Simulation summary

When the gas-phase dissociation ZnMe(SiH3)⁻ → Zn(SiH3)⁻ + CH3 is calculated with ωB97M-V//ωB97X-D3(BJ) (remark: not checked against measurements; the ion is at best metastable), the dissociation energy at 0 K is 1.65 eV. When a short-circuited TiN(111)/Hf0.5Zr0.5O2(001)/TiN(111) capacitor with a polar Pca2_1 film and Ti-terminated electrodes (8 cation planes thick, ordered alloy, rock-salt TiN strained to fit the film, abrupt single-domain model, polarization counted from cubic fluorite, with 1/6 O removed for each outermost cation at its top interface, at the top electrode) is calculated with RPBE on r2SCAN+rVV10 geometries (remark: the same calculation in r2SCAN+rVV10 missed its lab check; a band edge is near the Fermi level in r2SCAN+rVV10, so carriers may spill into the film; includes any change in the interface's bonding), the change in the electron barrier on polarization switching (pointing away from the electrode minus toward it) is 0.45 eV. When MoO2Cl2 adsorbed on a full inhibitor layer of acetic acid (bound by AcOH + OH* → C2H3O2* + H2O; 6.7 per nm²) on amorphous HfO2 film surface with an areal OH density of 6.7/nm² (1.19 nm² periodic slab, gas held at 10 Pa) is calculated with transition-state theory on HSE06-D3(BJ)//r2SCAN+rVV10 (remark: not checked against measurements; one patch of a glass that a learned potential made; with estimated vibrations), the log10 of the equilibrium fractional coverage by the intact molecule, ignoring reactions (400 °C) is -5.6. When the Mg + Cd system (two neutral atoms in free space) (collision treated classically, repulsive wall only, lowest state found, as a function of relative translational energy) is calculated with scalar-relativistic PBE0 (remark: not checked against measurements), the momentum-transfer cross section (at 100 eV) is 3.70 Å², the momentum-transfer cross section (at 300 eV) is 2.22 Å², the momentum-transfer cross section (at 1000 eV) is 1.08 Å² and the momentum-transfer cross section (at 3000 eV) is 0.517 Å². We ran DFT-r2SCAN on an In atom (with a share of the trapped electrons; neighbours O at 2.14, 2.25, 2.26, 2.29 and 2.46 Å; nearest metal Zn at 2.69 Å; 1.94 Å from the defect) at an O vacancy (charge 0; the missing O was bonded to 1 In and 3 Zn; nearest metals Zn at 1.6 Å, Zn at 1.8 Å, In at 1.9 Å, Zn at 2.5 Å and Ga at 3.3 Å) in amorphous InGaZnO4 (remark: a learned potential made the glass) and found that its gain of s electrons in the atom's sphere (relative to the same atom without the defect) is 0.09. When Au on the Sn site in rutile SnO2 (charge +1, defect conc. 1E20 cm-3, w/o free-carrier scattering) is calculated with PBEsol (partly with r2SCAN force constants) + T-matrix and Boltzmann transport (remark: the same calculation in r2SCAN missed its lab check on dopants that give free carriers; the defect's scattering is probably a little low), the mean phonon-defect scattering rate (1.5 THz) is 1.1 ns⁻¹, the mean phonon-defect scattering rate (2 THz) is 3.7 ns⁻¹, the mean phonon-defect scattering rate (3 THz) is 28 ns⁻¹, the mean phonon-defect scattering rate (4 THz) is 60 ns⁻¹, the mean phonon-defect scattering rate (6 THz) is 66 ns⁻¹ and the mean phonon-defect scattering rate (8 THz) is 52 ns⁻¹. We ran r2SCAN + Landauer transport on a 52.2°-misoriented bicrystal of CsCl-type RhAl with Rh replaced by Al at the asymmetric Σ75 (3 -4 0)/(2 -11 10) interface (1.5 antisite defects per nm², lowest-energy structure found) (remark: this method missed its lab check on pure metals' clean boundaries; includes any change in the boundary's own structure; a lower structure may exist; may not be converged) and found that its specific resistance added to the clean boundary's is -1.36 fΩ m². We ran RPBE//r2SCAN+rVV10 on the etch step *YF2 + *O + HF(g) + H2O(g) → *YF2-F + *O-H + H2O(g) (HF splitting its H-F bond over YF2 and O, with H2O as the proton's relay) on fluorinated bixbyite Y2O3(111), with 3.1 bridging F per nm² (cell area 1.94 nm²) (remark: not checked against measurements) and found that its co-adsorption energy of both molecules before reaction (negative if bound) is -1.17 eV, its reaction energy (from the separated reactants to the separated products) is -1.13 eV, its reaction energy (from the separated reactants to the separated products, at the best site found) is -1.12 eV, its reaction energy (from the separated reactants to the adsorbed products, before desorption) is -1.71 eV and its desorption energy of the gaseous product is 0.58 eV. We ran r2SCAN+rVV10 with PBEsol's Born charges and ε∞ on perovskite SrTiO3 with 1 Al for Ti and 1 F for O in 8 formula units (lowest arrangement found, stress-free, space group P1, pseudocubic axes a ≤ b ≤ c, single domain at 0 K and fixed strain) (remark: this method missed its lab check; the cell is polar, so this may be a frozen ferroelectric's response; its symmetry isn't settled; omits the quantum motion that keeps real SrTiO3 non-polar) and found that its mean static permittivity is 192, its static permittivity along a is 217, its static permittivity along b is 221 and its static permittivity along c is 139. When Sn_Ga point defect in suspended monolayer GaSe is calculated with DFT-HSE06, the most stable charge with Fermi level in mid gap is 1 e, the highest stable charge is 1 e and the lowest stable charge is -1 e. When the reaction CH3C(CH3)O* → CH3C(CH2)O* + H* on Mo(110) is calculated with RPBE//rev-vdW-DF2, the activation barrier from the adsorbed reactant is 0.51 eV and the energy of the transition state relative to the gas-phase reactant is -0.18 eV. We ran r2SCAN+rVV10//rev-vdW-DF2 on WF6 on W(110) (remark: the same calculation in rev-vdW-DF2 missed its lab check on binding energies; an adsorbed state has a lower form, perhaps behind a barrier; some starts fell apart, so it may be short-lived) and found that its harmonic free energy of adsorption at 10 Pa (200 °C) is -0.48 eV, its harmonic free energy of adsorption at 10 Pa (300 °C) is -0.26 eV and its harmonic free energy of adsorption at 10 Pa (400 °C) is -0.03 eV. We ran rev-vdW-DF2 on dissociation of adsorbed SiHF2 into SiF2* and H* on Si-terminated CoSi2(111) (remark: this method missed its lab check) and found that its activation barrier from the adsorbed reactant is 0.33 eV. We ran transition-state theory on rev-vdW-DF2//r2SCAN+rVV10 on the reaction Hf(OtBu)4 → C16H35HfO4* + H* (by C-H scission; Hf(OtBu)4 = tetrakis(tert-butoxo)hafnium) at a full inhibitor layer of acetylacetone (enol) (bound by Hacac → C5H7O2* + ½ H2; 2.5 per nm²) on clean Ru(0001) (1.57 nm² periodic slab, gas held at 10 Pa) (remark: not checked against measurements; assumes that the H is carried off; the inhibitors move aside, over an unknown barrier; with estimated vibrations) and found that its log10 of the net rate per site in s⁻¹, ignoring competing reactions (150 °C) is -17.0, its log10 of the net rate per site in s⁻¹, ignoring competing reactions (250 °C) is -14.9 and its log10 of the net rate per site in s⁻¹, ignoring competing reactions (350 °C) is -13.4. We ran ωB97X-D3(BJ) on gaseous ZnEt(iBu) (name: ethyl(isobutyl)zinc) and found that its zero-point energy is 5.071 eV. We ran harmonic transition-state theory on optB88-vdW//rev-vdW-DF2 on Ta(CH3O)2_ad + H_ad → Ta(CH3O)_ad + CH3OH_ad on TaN(10-11) (ε phase, N-terminated) (remark: the same calculation in rev-vdW-DF2 missed its lab check on barriers; the saddle is only one stage's, and another may be higher; DFT didn't follow the whole path) and found that its log10 of the forward rate constant in s⁻¹ (200 °C, per site at unit coverages) is -17.1, its log10 of the forward rate constant in s⁻¹ (300 °C, per site at unit coverages) is -11.6, its log10 of the forward rate constant in s⁻¹ (400 °C, per site at unit coverages) is -7.7 and its log10 of the backward rate constant in s⁻¹ (300 °C, per site at unit coverages) is 4.1.